KAsF4 (space group C2, no. 5) by r2SCAN => mean electron mass 1.69 electron masses
IrAgS2 (space group P-3m1, no. 164) by LDA (VWN) (remark: doubtful: the gap is so narrow that the bands may be inverted) => mean electron mass 0.21 electron masses
RhBiBr6 (space group C2, no. 5) by rVV10 => mean electron mass 1.16 electron masses
In4AsP3 (space group Cm, no. 8) by HSE06 => mean electron mass 0.07 electron masses
Mg2Zn3Se5 (space group R3m) by r2SCAN => mean electron mass 0.16 electron masses
HgSr2O3 (space group R-3m, no. 166) by r2SCAN (remark: doubtful: two programs disagree under PBEsol) => mean electron mass 0.71 electron masses
SrBe2P2 (space group P-3m1) by PBEsol (remark: doubtful) => mean electron mass 0.41 electron masses
Pb2SnSSe2 (space group P-3m1, no. 164) by r2SCAN (remark: doubtful: the gap is so narrow that the bands may be inverted) => mean electron mass 0.13 electron masses
Sc7InN8 (space group Cmmm) by PBEsol => mean electron mass 0.24 electron masses
ZnBeS2 (space group Pmc2_1, no. 26) by r2SCAN (remark: doubtful) => mean electron mass 0.39 electron masses
TlSrCsI6 (space group P312, no. 149) by r2SCAN => mean electron mass 0.88 electron masses
Sr2Ca2Mg2As3P (space group Cm) by HSE06 => mean electron mass 0.33 electron masses
TiSi2C3 (space group P3m1, no. 156) by LDA (remark: doubtful) => mean electron mass 0.95 electron masses
TaRuAs (space group F-43m) by LAK => mean electron mass 0.22 electron masses
BiSbS2O2 (space group Cmcm, no. 63) by HSE06 => mean electron mass 0.36 electron masses
GaAsSe4 (space group P-42c) by rVV10 => mean electron mass 0.66 electron masses